Computed values

Crystal & Symmetry & System & Method & Remark & Result \\
\hline
PdInF$_5$ (palladium indium fluoride) & P6$_3$/mmc & - & r2SCAN & - & density 6.36 g/cm³; energy above competing phases 266 meV/atom; cohesive energy 3.50 eV/atom \\
La$_2$CoTiS$_5$ (lanthanum cobalt titanium sulfide) & Cmc2$_1$ & - & r2SCAN+rVV10 & - & magnetic moment 0.00 μB/atom \\
Fr$_5$InTe$_4$ (francium indium telluride) & P$\bar{4}$2m & - & r2SCAN+rVV10 & - & volume 57.4 Å³/atom \\
Sr2PbTiO6 & P21/c & - & r2SCAN & - & volume 13.3 Å³/atom \\
Cu$_2$Zr$_2$O$_5$ (copper zirconium oxide) & P$\bar{1}$ & nonmagnetic calculation & r2SCAN & - & formation energy -2.58 eV/atom \\
Sr3InRuO6 & R-3c & - & r2SCAN & the magnetic order is undecided & largest atomic moment 0.61 μB; magnetisation 0.08 T; lead of parallel spins over the best other order 1 meV per magnetic atom \\
high-temperature Y(BH$_4$)$_3$ & - & - & r2SCANh & - & energy to give off H2 0.40 eV per molecule; mass that the first step gives off as H2 8.50 % \\
Sb(TeO$_3$)Cl & R32 & - & diffusion Monte Carlo on cohesion (with LDA's fixed nodes) & - & cohesive energy by diffusion Monte Carlo 3.44 eV per atom \\
Mn$_2$Fe$_2$AlB$_4$ (manganese iron aluminum boride) & Immm & - & r2SCAN & - & shear modulus 153 GPa; Young's modulus 359 GPa \\
Mg$_4$TiN$_4$ (magnesium titanium nitride) & P$\bar{1}$ & - & r2SCAN & - & volume 11.9 Å³/atom \\
BaCaAu$_2$As$_2$ (barium calcium gold arsenide) & Pnnm & - & r2SCAN & - & density 7.95 g/cm³; energy above competing phases 38 meV/atom; cohesive energy 3.79 eV/atom; states at Fermi level 0.04 per eV per atom \\
La3Ag3Al2 & Pmmm & - & r2SCAN & - & density 6.52 g/cm³; energy above competing phases 67 meV/atom; cohesive energy 3.78 eV/atom; states at Fermi level 0.88 per eV per atom \\